Within r²SCAN on HSE06 geometries, a W_Hf-Al_Zr pair in ordered Hf₀.₅Zr₀.₅O₂ (Pc, No. 7) (polar orthorhombic phase, Hf and Zr in alternate (001) planes, charge +2, spin 1/2, about C1 symmetry, nucleus: W with 7 O at 1.83 to 2.20 Å, part of the defect, 3.27 Å from the atom with the most spin) (remark: transition-metal guests' couplings missed their lab check; the isotropic part lacks core polarization; in a test radical the isotropic part was over 25% off the all-electron value) is found to have an anisotropic ¹⁸³W hyperfine coupling constant b (A∥ = a + 2b) of 0.21 MHz.